MoB2 [R-3m, #166], spin-orbit: if heavy by linear response in r²SCAN -> λ_ep (r2SCAN, with any SOC correction) 0.67
Rb2MgH4 [I4/mmm, #139], wavelength: 248, thickness: 2000, diameter: 50, bias: 3, gap: HSE06, bands: semilocal by a photodiode's simulation (drift-diffusion, with HSE06's gap and AMSET on r²SCAN's bands) -> bandwidth (BW) as a photodiode 13.08 GHz, quantum efficiency under 248 nm illumination 100 %, bandwidth-efficiency product (BEP) 13.08 GHz, J_sat 682.4 A/cm²